Crystal; Space group; Theory; Remark; Orientationally averaged effective hole mass (harmonic average) [mₑ]
rutile zinc fluoride; P42/mnm, tetragonal; PBE; doubtful; 3.362